## LiAlSi [F-43m]
r2SCAN results
ΔH_f: -0.10 eV/atom